Computed values

## surface reaction NH₃(ads) → NH₂(ads) + H(ads) on Al/Co-terminated CoAl(110) initially covered with Al(CH₃) at 6.6 per nm², slab cell with a surface area of 0.91 nm²
RPBE//rev-vdW-DF2 results
remark: not checked against measurements; the layer rearranges into a higher form than its reference, and a lower one may exist
ΔE_rxn (species adsorbed separately): 0.24 eV

## the reaction CH3CH2I* → C2H5* + I* on Ir(111) precovered with 1.9 hfac per nm², 1.61 nm² cell, hfac: hexafluoroacetylacetonate
rev-vdW-DF2 results
remark: not checked against measurements
ΔE_rxn (species adsorbed separately): -1.09 eV